[r2SCAN] Ca2GaO6Ta (space group P2_1/c, #14): d_NN(Ga–O) = 1.98 Å, d_NN(Ta–O) = 1.98 Å, d_NN(Ca–O) = 2.34 Å
[r2SCAN+rVV10] Cs2Pd3Se4 (space group Fmmm, #69): d_NN(Pd–Se) = 2.47 Å, d_NN(Cs–Se) = 3.73 Å
[r2SCAN] Bi2Cu2O2SeTe (space group P4mm, #99): d_NN(Bi–O) = 2.32 Å, d_NN(Cu–Se) = 2.48 Å, d_NN(Cu–Te) = 2.67 Å
[r2SCAN] Ba3Ga2N4 (space group Pnna, #52): d_NN(Ga–N) = 1.97 Å, d_NN(Ba–N) = 2.62 Å
[r2SCAN+U] MgVO3 (space group P-1): d_NN(V–O) = 1.78 Å, d_NN(Mg–O) = 2.02 Å
[r2SCAN] Sr6TiO8 (space group Fm-3m): d_NN(Ti–O) = 2.04 Å, d_NN(Sr–O) = 2.51 Å
[r2SCAN+U] Bi12NiO20 (space group C2, #5): d_NN(Ni–O) = 1.80 Å, d_NN(Bi–O) = 2.07 Å
[r2SCAN+rVV10] zinc blende MgSe: d_NN(Mg–Se) = 2.57 Å